First-principles data

Compound, Symmetry, System, Functional, Electron work function [eV]
CoPtZn₂, "Fm3̄m, cubic", "(110) surface, 4.2 Å film", GGA-PBEsol, 4.59
La₃Pt₂In₃, "P6̄2m, hexagonal", "(101̄0) surface, 6.7 Å film", r²SCAN, 2.91